We ran HSE06 on Cl on N's site beside Cl on N's site in free-standing monolayer h-BN (remark: the same atoms are lower as another defect; the conduction band edge is a weakly bound state; an unsure charge correction; such values missed their lab check) and found that its (2+/1+) level's depth below the conduction band minimum is 6.07 eV and its (1-/2-) level's depth below the conduction band minimum is -0.64 eV.